PBEsol in Quantum ESPRESSO on r2SCAN+rVV10 geometries run on a shorted capacitor of wurtzite AlN (0001) between Pt(111) electrodes, 8 cation planes thick, fcc Pt strained to fit the film, abrupt single-domain model (remark: not checked against measurements; an electrode reconstructed) finished: out-of-plane electric field in the film (negative if it opposes the polarization) = -0.2 MV/cm